Computed values

HSE06@PBE predicts that Au3CsTe2 (P-3m1) has a calculated minimum direct band gap of 2.951 eV.
revPBE predicts that ordered CdS0.5Se0.5 (P-6m2) (remark: doubtful: the gap is so narrow that the bands may be crossed or inverted) has a calculated minimum direct band gap of 0.126 eV.